Computed values

NaF2 (space group I4/mmm) was studied in r2SCAN+rVV10, where its density equals 2.60 g/cc, its energy above the convex hull of competing phases equals 22 meV per atom and its cohesive energy per atom equals 2.96 eV per atom.